Crystal  Space group  Case  observed  Theory  Remark  Result
ZnIn2TeSe3  P1  Te on Se's site, site 1a at 0.65 0.62 0.75, in the growth that favours it most  -  r²SCAN+rVV10 with HSE06 band edges  -  formation energy with Fermi level at valence band top (charge +2) 0.59 eV; formation energy with Fermi level at valence band top (charge +1) 0.44 eV; formation energy with Fermi level at valence band top (charge 0) 0.05 eV
anti-K2NiF4-type Ca4Bi2O  -  Bi-site vacancy  -  r²SCAN+rVV10 with HSE06 band edges  -  transition level above valence band (+2/+1) 0.39 eV; transition level below conduction band (+2/+1) 1.04 eV; transition level above valence band (+1/0) 1.38 eV; transition level below conduction band (+1/0) 0.05 eV
Mg3TeSe2  No. 9  Al at the Mg position, under growth conditions most conducive to the defect, on the 4a site at (0.03, 0.41, 0.02)  -  r²SCAN+rVV10 with HSE06 band edges  further charges may be stable  formation energy with Fermi level in mid gap -0.12 eV
Sc5As4Se  No. 71  (0 0 1) slab, terminated by half a plane of ScSe, with As beneath  -  DFT (r2SCAN)  -  work function 3.12 eV
scheelite-type SrZnF4  -  (1 0 1) slab, SrF-terminated, with F beneath, from the bulk band edges  -  hybrid DFT (HSE06)  -  electron affinity 0.77 eV
Ca2Nb2O7  P21  (10-1) surface, ending in O over O and Ca  -  DFT (r2SCAN)  -  outer atoms move out from slab middle (O) 0.00 Å
Bi4SnTe7  No. 164  Te-site vacancy, Wyckoff 2d, x = 1/3, y = 2/3, z = 0.65  -  hybrid DFT (HSE06)  further charges may be stable  transition level above valence band (+2/0) 0.51 eV; transition level below conduction band (+2/0) 0.30 eV
RbGaCr2O8  C2/m  Cr vacancy, in equilibrium with the phases into which the crystal would decompose  -  r²SCAN with HSE06 band edges  -  formation energy with Fermi level in mid gap 4.09 eV
NixCu1−xO (x = 0.75)  No. 225  statistically disordered mixed crystal  -  hybrid DFT (HSE06)  -  computed band gap 2.67 eV
Pd2MnIn  No. 225  (1 1 0) slab, Pd2MnIn-terminated, with Pd2MnIn beneath  -  DFT (r2SCAN)  -  work function 4.43 eV
NaBa3TaO6  No. 167  F at the O position, at the defect's most favorable μ limit  -  r²SCAN with HSE06 band edges  further charges may be stable  formation energy with Fermi level at valence band top (charge +1) -3.23 eV; formation energy with Fermi level at valence band top (charge 0) 1.35 eV
PtTeSe4  No. 12  N at the Se position, Wyckoff 4i, x = 0.13, y = 0, z = 0.35, growth conditions giving the defect its lowest formation energy  -  r²SCAN+rVV10 with HSE06 band edges  -  formation energy with Fermi level in mid gap 3.17 eV
β-silicon nitride  -  complex formed by Hf at the Si position and a Si-site vacancy  -  DFT (r2SCAN)  the host may rearrange around Hf_Si–v_Si(-1); Hf_Si–v_Si can rearrange into a lower defect; v_Si can rearrange into a lower defect  binding energy (positive if they attract) (Hf_Si(0) + v_Si(-1) → Hf_Si–v_Si(-1)) 1.58 eV
Zr3Zn3N  No. 227  (1 0 0) slab, terminated by half a plane of Zr, with Zr beneath  -  DFT (r2SCAN)  -  work function 3.23 eV
CaMg3SiN4  No. 88  small electron polaron  -  DFT (r2SCAN)  no self-trapped carrier was found  trapping energy 0.00 eV
BaMgF4  Cmc21  -  density 4.539 g/cm³ (orthorhombic, 293 K, X-ray density)  DFT (r2SCAN)  -  energy above hull 4 meV/atom; cohesive energy 5.23 eV/atom; density 4.54 g/cm³